MgY3Sc3Se8 in R-3m; HISS; density of states within about 0.4 eV of the Fermi level: 0.237 states/eV per atom
(1 1 0)-oriented half-Heusler IrTiAs surface, 8.3 Å film; HISS+SOC; ionization potential: 4.52 eV
(11-20)-oriented GaPtBa2 surface in R3m, 9.0 Å film; r2SCAN+D3(BJ)-ATM; surface energy: 0.57 J/m2
Ni7Co5Fe4 in P2/m, neutral V_Fe (site 4 of 4), 32-atom cell, from the pure elements; r2SCAN; formation energy: 2.25 eV